Computed values

Compound  Space group  Method  Small-sphere absorption in water over the 400–700 nm range [μm²/μm³]  Small-sphere absorption in water over the 700–1350 nm range [μm²/μm³]
Ag5InGa2  Immm, No. 71  r²SCAN  11  2.1
Sc2Pt3Si5  Cmc21  r²SCAN  9.9  3.7
TiTaB2  Amm2, No. 38  r²SCAN  13  5.4
LaCoPN  P4/nmm, No. 129  r²SCAN  9.1  11
Ni5InAs  P4/mmm, No. 123  r²SCAN  20  3.7
Zr6NiPb2  P-62m, No. 189  r²SCAN  15  5.3
HfPd5Zn4  P4/mmm  r²SCAN  27  4.1
Fe2IrPt  P4/mmm, No. 123  r²SCAN  7.8  2.7
BaAg4In6  P-6m2  r²SCAN  12  2.9
Sc6WBi2  P-62m, No. 189  r²SCAN  14  3.9
BaAg2In3  Cmcm, No. 63  r²SCAN  13  3.5
Ti4ZnC2  Cmcm, No. 63  r²SCAN  14  6.6